Computed values

| crystal | symmetry | method | result |
|---|---|---|---|
| MnFe2Ni | R-3m, no. 166 | MACE-MPA-0 (machine-learned potential) | mean atomic volume 11.2 Å³/atom |
| RbCsSc2S4 | P-6m2, no. 187 | r²SCAN | calculated lowest direct bandgap 2.913 eV |